We ran LC-ωPBE-D3(BJ)/SMD//B3LYP-D4 on the aqueous cleavage of the Si-O bond of Si(CH=CH2)(OH)2-OSiH3 (a cluster model of a low-k film or a silane's monolayer) by acid hydrolysis with H3O⁺ (3 additional explicit water molecules, 1 M etchant, associative mechanism) (remark: this method missed its lab check; the change with temperature is unreliable; a structure keeps a stray imaginary mode; probably too high, as the hydronium must stay beside the bond) and found that its log10(k_Eyring/s⁻¹) per bond at 80 °C with 1 mol/L etchant is -1.9 and its log10(k_Eyring/s⁻¹) per bond at 160 °C with 1 mol/L etchant is -1.1.
We ran PBE0-D3(BJ)/SMD//B3LYP-D4 on HF attack on cyclic SiF₂O(SiH₂O)₂ (a molecular model of strained SiO₂) in aqueous solution with cleavage of the Si–O bond at SiF₂-O (3 additional explicit water molecules, 1 M etchant, associative mechanism) (remark: this method missed its lab check; the change with temperature is unreliable) and found that its log10(k_Eyring/s⁻¹) per bond at 80 °C with 1 mol/L etchant is 4.7.